We ran HSE06+D3(BJ)//r²SCAN+rVV10 on a cluster of 2 indium atoms on hydroxylated monoclinic HfO2(-111) with 2.3 terminal OH per nm² and 2.3 bridging OH per nm² (lowest-energy structure found, unreacted with the surface) (remark: the same calculation in r2SCAN+rVV10 missed its lab check) and found that its binding energy per atom relative to isolated adatoms (positive = bound) is 0.16 eV, its reaction energy for cluster(N) → cluster(N−1) + isolated adatom, all adsorbed is 0.32 eV and its average energy per atom needed to remove all atoms of the cluster from the surface to vacuum as free atoms is 1.68 eV.

We ran r²SCAN on HSE06 geometries on a substitutional Hg impurity at the Ti site in tetragonal STO (charge -1, spin 1/2, about C1 symmetry, nucleus: O with 1 Ti at 1.76 Å, 1 Hg at 2.26 Å and 3 Sr at 2.48 to 2.88 Å, 2.26 Å from the atom with the most spin) (remark: this charge is never the stable one; some of the distortion may be the host's own; in a test radical the isotropic part was over 25% off the all-electron value) and found that its isotropic part of the ¹⁷O hyperfine tensor is 7.86 MHz and its ¹⁷O anisotropic HFCC A_aniso (A∥ = A_iso + 2A_aniso) is 0.37 MHz.

We ran HSE on Te on a lattice site adjacent to O in an interstitial position in diamond cubic silicon (Fd-3m) (charge +1, spin 1/2, about Cs symmetry, nucleus: Te with 4 Si at 2.58 to 2.68 Å, part of the defect, 2.68 Å from the atom with the most spin) (remark: probably depends on the cell's size; the isotropic part lacks core polarization; in a test radical the isotropic part was over 25% off the all-electron value) and found that its ¹²⁵Te isotropic hyperfine parameter a is -3176 MHz and its anisotropic ¹²⁵Te hyperfine constant b (A∥ = a + 2b) is 20.1 MHz.

We ran PBEsol at r²SCAN's lattice on a substitutional Hf impurity at the Ge site adjacent to a substitutional Si impurity at the Ge site in alpha-quartz germania (charge state 0, C1 symmetry) and found that its interatomic distance d_Si–O from the defect Si, averaged over 4 adjacent O atoms is 1.633 angstrom.

When an O atom (bonded to 1 In and 2 Zn; 2.92 Å from the defect) at an O vacancy holding one H (charge -1; as H on metal; the missing O was bonded to 1 In, 1 Ga and 2 Zn; nearest metals Ga at 1.8 Å, Zn at 1.8 Å, In at 2.4 Å, Zn at 2.4 Å and Ga at 2.6 Å) in amorphous phase of In-Ga-Zn-O with 3:2:1 cation stoichiometry is calculated with r²SCAN (remark: such values missed their lab check; a learned potential made the glass; it may ionize in a larger cell; metals trap two of the electrons, and in HSE06 such forms are almost never as stable as charge +1), the ¹⁷O quadrupolar coupling constant C_Q is 5.57 MHz and the electric-field-gradient (EFG) asymmetry η is 0.05.

We ran LAK on r²SCAN geometries on an O atom (bonded to 2 Ga and 1 Zn; to 2 Ga and 2 Zn without the defect; 3.78 Å from the defect) at an O vacancy (charge +2; the missing O was bonded to 2 Ga and 1 Zn; nearest metals Ga at 1.6 Å, Ga at 2.0 Å, Zn at 2.0 Å, Zn at 3.0 Å and Zn at 3.4 Å) in amorphous gallium zinc oxide with an atomic Ga:Zn ratio of 1:1 (remark: such values missed their lab check; a learned potential made the glass; includes a lasting rearrangement of the glass) and found that its ¹⁷O quadrupolar coupling constant C_Q is 4.42 MHz.

When an O atom (neighbours Ga at 1.92 Å (which has 4 O), Zn at 1.95 Å (4 O), Ga at 2.00 Å (5 O), Ga at 2.01 Å (4 O); 2.87 Å from the defect) at an O vacancy (charge 0; the missing O was bonded to 2 Ga; nearest metals Ga at 1.7 Å, Ga at 1.7 Å, Zn at 2.7 Å, Ga at 2.9 Å and Zn at 3.1 Å) in amorphous phase of In-Ga-Zn-O with 1:4:1 cation stoichiometry is calculated with LAK with a full core hole on r²SCAN geometries (remark: such values missed their lab check; a learned potential made the glass), the O K-edge onset energy relative to that of the same atom in the defect-free cell is -0.16 eV and the ΔE_centroid (O K-edge XAS, relative to the same atom without the defect) is 0.09 eV.

We ran RPBE//r²SCAN+rVV10 on the etch step (*N)SiF3 + HCl(g) → *NH + SiClF3(g) (HCl breaking the last Si-N back bond; once the site has reacted with 2 HF) on amorphous Si3N4 surface terminated with 4.3 NH2 and 4.3 NH per nm² (initial d(Si-F) = 1.58, 1.58, 1.58 Å and d(Si-N) = 1.67 Å at the reacting Si, 1.67 Å bond broken, cell area 1.16 nm²) (remark: r2SCAN+rVV10 missed its lab check on barriers; a higher saddle may lie on the way; its edge-sharing tetrahedra may be unusually reactive; one patch of a glass that a learned potential made; one site of one small amorphous model; the surface is metastable, as it has a lower form) and found that its transition-state energy minus the sum of the isolated reactant energies is 0.87 eV and its backward activation energy E_a,b (adsorbed products as reference) is 0.70 eV.